Calculated properties

Compound	Space group	Theory	Result
I$_{12}$IrLa$_7$	#148	r2SCAN+rVV10	computed bandgap 0.11 eV
Sc3Zr2N4	R-3m	r2SCAN meta-GGA	D(E$_F$) 0.32 per eV per atom
F$_5$HfIn	#71	HSE06 hybrid DFT	computed bandgap 5.13 eV
ClLaO$_7$Pb$_6$	#12	HSE06 hybrid DFT	computed bandgap 2.97 eV
As$_2$Bi$_3$TeY$_6$	#12	r2SCAN+rVV10	partial DOS of Te 5p states at E$_F$ per eV and Te atom 0.048
CoTaTi	#69	r2SCAN meta-GGA	C$_{abs}$/V of a small sphere in water (400–700 nm) 12 μm²/μm³; C$_{abs}$/V of a small sphere in water (700–1350 nm) 3.9 μm²/μm³
InScY$_6$	#123	r2SCAN meta-GGA	computed bandgap 0.00 eV
I$_4$NaSb	#12	r2SCAN+rVV10	density of states effective mass of holes 4.4 m_0; N$_v$ at 300 K 2.3e+20 cm^-3; energy spacing of the two uppermost valence bands 0.06 eV
TiNbSn	P63/mmc	r2SCAN meta-GGA	formation enthalpy -0.32 eV atom⁻¹
Sb3Se4	C2/m	r2SCAN+rVV10	⟨ε$_2$^inter⟩ (800–2500 nm) 19
Ba$_5$P$_8$	#12	r2SCAN+rVV10	valence-band hole effective mass at an angle of 3° to a 0.47 m_0; m$_h$ at 3° to the (001) plane normal 1.4 m_0; b-axis hole effective mass 1.7 m_0
CoHfSc	#12	r2SCAN meta-GGA	magnetic moment 0.00 Bohr magnetons per atom